Computed values

Sr$_{2}$Pt$_{2}$Cd [Immm, no. 71] was studied in DFT-PBE, where its density ρ equals 8.83 g/cm^3, its signed distance to the hull of all other phases (positive above) equals -9 meV/atom, its E$_{coh}$ per atom equals 3.75 eV atom⁻¹ and its electronic density of states at the Fermi level N(E$_{F}$) equals 0.47 per eV per atom. Pb5V3O12Cl [P63/m] was studied in r2SCAN+rVV10, where its heat of formation equals -2.09 eV atom⁻¹.